DFT results

Crystal & System & Functional & Remark & Result \\
\hline
CH3C* on Al/Rh-terminated RhAl(110) & lateral cell area: 1.01 nm² & rev-vdW-DF2 & not checked against measurements & integral formation energy per adsorbate at 1.0 nm⁻², CH4(g)/H2(g) references 2.18 eV; integral formation energy per adsorbate at 2.0 nm⁻², CH4(g)/H2(g) references 2.21 eV; integral formation energy per adsorbate at 4.0 nm⁻², CH4(g)/H2(g) references 2.38 eV; integral formation energy per adsorbate at 4.9 nm⁻², CH4(g)/H2(g) references 2.40 eV; integral formation energy per adsorbate at 5.9 nm⁻², CH4(g)/H2(g) references 2.46 eV; integral formation energy per adsorbate at 6.9 nm⁻², CH4(g)/H2(g) references 2.52 eV \\
SiF adsorbate layer on Si-terminated PtSi(011), indexed with b < a < c & lateral cell area: 1.58 nm² & r2SCAN+rVV10//rev-vdW-DF2 & not checked against measurements; the surface itself rearranges & integral formation energy per adsorbate at 10.8 nm⁻² coverage, vs. HF(g), SiH4(g) and H2(g) -1.46 eV \\
layer of Al adatoms on the (111) surface of Ir & lateral cell area: 1.03 nm² & r2SCAN+rVV10//rev-vdW-DF2 & not checked against measurements & average formation energy per adsorbate at a coverage of 1.0 nm⁻², relative to bulk Al -1.29 eV; average formation energy per adsorbate at a coverage of 3.9 nm⁻², relative to bulk Al -1.36 eV; average formation energy per adsorbate at a coverage of 5.8 nm⁻², relative to bulk Al -1.41 eV; average formation energy per adsorbate at a coverage of 7.8 nm⁻², relative to bulk Al -1.39 eV; average formation energy per adsorbate at a coverage of 9.7 nm⁻², relative to bulk Al -1.36 eV; average formation energy per adsorbate at a coverage of 11.6 nm⁻², relative to bulk Al -1.33 eV \\
tungsten (110) surface with adsorbed NH & lateral cell area: 1.14 nm² & r2SCAN+rVV10//rev-vdW-DF2 & the surface itself rearranges; a forced packing, past saturation & integral formation energy per adsorbate at 14.9 nm⁻², NH3(g)/H2(g) references -1.08 eV; integral formation energy per adsorbate at 15.8 nm⁻², NH3(g)/H2(g) references -0.87 eV \\
N adatom layer on CoSi2(110) terminated by both Co and Si atoms & lateral cell area: 1.21 nm² & r2SCAN+rVV10//rev-vdW-DF2 & not checked against measurements; the surface itself rearranges; lies above a mixture of thinner and denser layers in rev-vdW-DF2; may be too high, as it was run without spin & integral formation energy per adsorbate at 7.4 nm⁻², referred to gaseous N2 -0.50 eV \\
an adlayer of atomic Nb on Si-terminated NbSi2(10-12) & 1.53 nm² cell & r2SCAN+rVV10//rev-vdW-DF2 & not checked against measurements; the surface itself rearranges; may be far too high, as forms that rebuild the surface were set aside & average formation energy per adsorbate at a coverage of 6.5 nm⁻², relative to bulk Nb 0.11 eV; average formation energy per adsorbate at a coverage of 7.8 nm⁻², relative to bulk Nb 0.12 eV \\
NH2 adlayer/HfSi(210) (Si-terminated, b < c < a) & lateral cell area: 1.07 nm² & optB88-vdW//rev-vdW-DF2 & not checked against measurements & integral formation energy per adsorbate at 0.9 nm⁻², NH3(g)/H2(g) references -0.89 eV; integral formation energy per adsorbate at 3.7 nm⁻², NH3(g)/H2(g) references -0.88 eV; integral formation energy per adsorbate at 5.6 nm⁻², NH3(g)/H2(g) references -0.84 eV; integral formation energy per adsorbate at 7.5 nm⁻², NH3(g)/H2(g) references -0.77 eV; integral formation energy per adsorbate at 11.2 nm⁻², NH3(g)/H2(g) references -0.51 eV; integral formation energy per adsorbate at 15.0 nm⁻², NH3(g)/H2(g) references -0.15 eV \\
adlayer of TiCp on N/Ti-terminated TiN(100) & lateral cell area: 1.07 nm² & r2SCAN+rVV10//rev-vdW-DF2 & not checked against measurements & ΔEf per adsorbate at 0.9 nm^-2 vs. Ti(s), CH4(g), H2(g), mean 5.63 eV; ΔEf per adsorbate at 5.6 nm^-2 vs. Ti(s), CH4(g), H2(g), mean 5.70 eV \\
adlayer of atomic Si on Si-terminated C49-TiSi2(021) (axes a < c < b) & lateral cell area: 1.36 nm² & RPBE//rev-vdW-DF2 & not checked against measurements; at best metastable in rev-vdW-DF2 & integral formation energy per adsorbate at 14.7 nm⁻², SiH4(g)/H2(g) references 0.06 eV; integral formation energy per adsorbate at 18.4 nm⁻², SiH4(g)/H2(g) references 0.24 eV \\
adlayer of iPr-amd on Co(0001) & 1.33 nm² cell, iPr-amd: N,N'-diisopropylacetamidinate & r2SCAN+rVV10//rev-vdW-DF2 & not checked against measurements; at best metastable in rev-vdW-DF2; a forced packing, past saturation; its magnetic state may differ from rev-vdW-DF2's; the program warned about an electronic state & integral formation energy per adsorbate at 3.0 nm⁻² coverage, vs. CH4(g), NH3(g) and H2(g) 8.18 eV \\
adsorbed layer of NH on Al-terminated Al3Ti(110) & lateral cell area: 1.4 nm² & optB88-vdW//rev-vdW-DF2 & not checked against measurements; lies above a mixture of thinner and denser layers in rev-vdW-DF2 & integral formation energy per adsorbate at 6.4 nm⁻², NH3(g)/H2(g) references -0.99 eV; integral formation energy per adsorbate at 8.6 nm⁻², NH3(g)/H2(g) references -0.94 eV; integral formation energy per adsorbate at 10.7 nm⁻², NH3(g)/H2(g) references -0.93 eV \\
adsorbed layer of (CH3)3CN on Si-terminated Mo5Si3(110) & lateral cell area: 1.01 nm² & RPBE//rev-vdW-DF2 & not checked against measurements & integral formation energy per adsorbate at 1.0 nm⁻² coverage, vs. CH4(g), NH3(g) and H2(g) 3.43 eV; integral formation energy per adsorbate at 2.0 nm⁻² coverage, vs. CH4(g), NH3(g) and H2(g) 3.47 eV; integral formation energy per adsorbate at 3.0 nm⁻² coverage, vs. CH4(g), NH3(g) and H2(g) 3.90 eV; integral formation energy per adsorbate at 4.0 nm⁻² coverage, vs. CH4(g), NH3(g) and H2(g) 4.21 eV \\